zircon-type HfSiO4, Al_Si-P_Si associate, charge -1, spin 1/2, about C1 symmetry, nucleus: O with 1 P at 1.60 Å and 2 Hf at 2.24 to 2.27 Å, 1.6 Å from the atom with the most spin / DD-PBE0 on HSE06 geometries (remark: this charge is never the stable one) / isotropic ¹⁷O hyperfine coupling a: -15.4 MHz / axial ¹⁷O hyperfine coupling b (A∥ = a + 2b): -3.89 MHz / quadrupole coupling eQVzz/h of ¹⁷O: -5.99 MHz / net spin on the atom (in its Voronoi cell): 0.023 electrons
the transition state of the gas-phase protolysis GeCl4 + CH3SH → GeCl3SCH3 + HCl, singlet path / ωB97X-D3(BJ) / Ge-Cl distance (breaking bond): 2.62 Å / Ge-Cl Mayer bond order (breaking bond): 0.50 / H-S distance (breaking bond): 1.49 Å / H-S Mayer bond order (breaking bond): 0.63 / Ge-S distance (forming bond): 2.30 Å / Ge-S Mayer bond order (forming bond): 0.79
fluorine-terminated m-HfO2(-111) with a F surface density of 18.3 nm⁻², ligand transfer F* + CH3COOH → CH3COO* + HF, which hands CH3COO to a top Hf atom (originally bonded to 5 F and 3 O), 1.31 nm^2 surface supercell / ωB97M-V//r2SCAN+rVV10 (remark: not checked against measurements; other bonds change too; the starting site has a lower form; the surface is metastable, as it has a lower form) / reaction energy (from the separated reactants to the adsorbed products, before desorption): -0.65 eV
gaseous Ga(acac)3, name: tris(acetylacetonato)gallium / binary-encounter-Bethe (BEB) theory on G0W0 levels//ωB97X-D3(BJ) (remark: not checked against measurements) / electron-impact ionization rate coefficient (Maxwellian electrons, kT = 2 eV): 1.5e-15 m³/s / electron-impact ionization rate coefficient (Maxwellian electrons, kT = 3 eV): 1.1e-14 m³/s / electron-impact ionization rate coefficient (Maxwellian electrons, kT = 5 eV): 6.6e-14 m³/s / electron-impact ionization rate coefficient (Maxwellian electrons, kT = 10 eV): 3.4e-13 m³/s
tungsten cluster (n = 2) on a bare InP(110) substrate, best structure found, including reacted configurations / PBEsol (remark: the same calculation in r2SCAN+rVV10 missed its lab check; an atom lies within the surface; the lowest form lies wholly beneath the top layer; it reacts with the surface, and a lower structure may well be missing) / binding energy per atom against isolated adatoms (positive if bound): 0.59 eV / energy per atom relative to the bulk metal: 2.01 eV
zinc-blende GaAs (space group F-43m), Mg_Ga-O_As associate, charge 0, Cs symmetry, local vibrational mode: the 2nd highest of 4 / PBEsol at r2SCAN's lattice / harmonic wavenumber (64-site cell, one k-point): 438 cm-1
amorphous gallium zinc oxide with an atomic Ga:Zn ratio of 1:5, H atom (of a hydroxyl; nearest O at 1.017 and 1.50 Å; its O has Zn at 2.02 Å (which has 4 O), Zn at 2.06 Å (4 O), Zn at 2.07 Å (2 O)) at interstitial H (charge -1; as a hydroxyl; nearest metals Zn at 2.5 Å, Zn at 2.5 Å, Zn at 2.6 Å, Zn at 2.6 Å and Zn at 2.9 Å) / r2SCAN (remark: such values missed their lab check, which had only other elements; a learned potential made the glass; it may ionize in a larger cell; metals trap two of the electrons, and in HSE06 such forms are almost never as stable as charge +1; includes a lasting rearrangement of the glass) / quadrupole coupling C_Q of ²H: 0.156 MHz / field-gradient asymmetry η: 0.04
InGaZnO4 (space group P2/m), Hf on In's site next to interstitial O, with its cations ordered, on the In site with 6 O neighbours at a mean 2.19 Å, net spin 1 μB at charge 0 and 0 μB at charge -1 / HSE06 (remark: one charge is never the lowest (negative U)) / transition level above valence band (0/-1): 2.31 eV / transition level below conduction band (0/-1): 0.71 eV
decomposition of SiH2I2* to SiH2I* + I* over silicon-terminated tetragonal WSi2(112) with preadsorbed bromine (6.4 atoms/nm²), cell cross-section 1.24 nm^2 / harmonic transition-state theory on RPBE//rev-vdW-DF2 (remark: the layer has a lower arrangement that the search missed; the surface itself rearranges; the layer rearranges into a higher form than its reference, and a lower one may exist) / log10 of the reaction probability per collision from the gas (300 °C, if the layer doesn't block it): -33.3
wurtzite-type GaN with magnesium substituted on 12.5% and molybdenum on 4.17% of the cation sites, σ = 0, Ga40Mg6Mo2N48 SQS (one configuration), homogeneous P reversal, wurtzite → h-BN-like → inverted wurtzite / r2SCAN+rVV10 / volume per cation site (at the transition state): 22.45 Å³ / c/a ratio (at the transition state): 1.390 / calculated band gap (at the transition state): 1.05 eV
amorphous indium gallium oxide with an atomic In:Ga ratio of 2:1, O atom (neighbours Ga at 1.85 Å (which has 4 O), In at 2.10 Å (5 O), In at 2.30 Å (5 O); 2.93 Å from the defect) at an O vacancy holding one H (charge -1; as H on metal; the missing O was bonded to 2 In and 2 Ga; nearest metals In at 1.9 Å, Ga at 2.1 Å, In at 2.2 Å, Ga at 2.3 Å and Ga at 3.4 Å) / HSE06 on r2SCAN geometries (remark: such values missed their lab check; a learned potential made the glass; it may ionize in a larger cell; metals trap two of the electrons, and in HSE06 such forms are almost never as stable as charge +1; includes a lasting rearrangement of the glass) / quadrupole coupling C_Q of ¹⁷O: 5.20 MHz / field-gradient asymmetry η: 0.41
3C-SiC, Al_Si-B_Si associate, most favourable atomic arrangement for each defect charge / DD-r2SCAN (remark: not checked against measurements) / relaxation volume (charge -1, Fermi level at the valence band top): -2.4 Å³ / relaxation volume (charge -1, Fermi level at the conduction band bottom): -2.1 Å³ / slope of the formation energy with tensile biaxial strain in the (001) plane (charge -1, Fermi level at the valence band top, minimum over orientations): 44 meV/% / slope of the formation energy with tensile biaxial strain in the (001) plane (charge -1, Fermi level at the valence band top, maximum over orientations): 54 meV/% / slope of the formation energy with tensile strain under uniaxial stress along [110] (charge -1, Fermi level at the valence band top, minimum over orientations): 8 meV/% / slope of the formation energy with tensile strain under uniaxial stress along [110] (charge -1, Fermi level at the valence band top, maximum over orientations): 50 meV/%
gas-phase dissociative ionization e⁻ + IrH(chd) → IrH⁺ + chd + 2 e⁻, chd: 1,3-cyclohexadiene / CCSD(T)//ωB97X-D3(BJ) (remark: not checked against measurements; a large triples correction) / thermochemical threshold energy at 0 K: 11.89 eV
TiSi2 (space group Cmcm), freestanding [100]-oriented nanowire, 1.36 nm in diameter,, 36 atoms per unit cell, composition Ti12Si24 / r2SCAN (remark: magnetic here, unlike the bulk, perhaps spuriously) / mean change in bond length on relaxing from the ideal cut: -0.6 % / largest distance between nuclei across the wire: 12.7 Å
aqueous cleavage of the Si-Ge bond of SiH2-Ge on an edge of a ten-atom cage cut from silicon and capped with H, as on a (100) face, with Si elsewhere (a cluster model of SiGe) by water, direct mechanism in pure water, no adduct, 3 extra explicit H2O / r2SCAN-D4/SMD//B3LYP-D4 (remark: this method missed its lab check) / Gibbs energy of the reactant complex relative to the separated reactants (25 °C): 19.3 kJ/mol / Gibbs energy of the first transition state relative to the separated reactants (Si-O forms, Si-Ge breaks and 2 H transfers, 25 °C): 91.1 kJ/mol / Gibbs energy of the intermediate relative to the separated reactants (with the bond broken and a new group on the center, 25 °C): 78.6 kJ/mol / Gibbs energy of the second transition state relative to the separated reactants (2 H transfers, 25 °C): 76.0 kJ/mol / Gibbs energy of the product complex relative to the separated reactants (25 °C): -8.0 kJ/mol
aqueous species Hf(H3SiO4)(OH)2(H2O)3⁺, distorted octahedral, singlet, ligand bound by 1 O, protonated at O ×3; ligand, in any protonation state: silicate / ωB97M-V/SMD//B3LYP-D4 with no outer waters / intrinsic atomic orbital charge on Hf: 1.76 e / intrinsic atomic orbital charge on the H3SiO4 ligand: -0.46 e / mean intrinsic atomic orbital charge per hydroxide ligand: -0.43 e / mean intrinsic atomic orbital charge per water ligand: 0.19 e / intrinsic atomic orbital charge on the most positive H: 0.449 e